Computed values

## Ba3HfSn2O9 (P4/mmm, no. 123)
mBJ results
hole mass (harmonic mean over directions): 1.892 m_e

## GeSi9 (I-4m2, no. 119)
vdW-DF-cx results
hole mass (harmonic mean over directions): 0.208 m_e

## LaScTa2O8 (Cm), -2% uniaxial strain along [100]
BLYP results
remark: doubtful
hole mass (harmonic mean over directions): 3.594 m_e

## HZO (Pmmn, no. 59)
AM05 results
remark: doubtful
hole mass (harmonic mean over directions): 1.129 m_e